clean Ge(001)-(2×1) apart from the reaction site, reaction CH3* + H* → CH4(g) (recombinative desorption) at facing atoms of two dimer rows (Ge-CH3 and Ge-H), 2.56 nm² cell / rev-vdW-DF2//r2SCAN+rVV10 (remark: not checked against measurements) / reaction energy ΔE_r to the isolated products 0.20 eV / E_rxn, adsorbed final state, no desorption 0.05 eV / energy cost of desorbing the gaseous product from the surface 0.14 eV
wurtzite AlN (P63mc), Ga on Al's site next to a vacancy of Al, charge -1, spin 1, about C1 symmetry, nucleus: Ga with 4 N at 1.91 to 1.95 Å, part of the defect, 3.78 Å from the atom with the most spin / PBEsol on HSE06 geometries (remark: the isotropic part lacks core polarization) / ⁶⁹Ga isotropic hyperfine coupling -36.6 MHz / Ga-69 dipolar hyperfine constant A_dip (A∥ = A_iso + 2A_dip) 1.58 MHz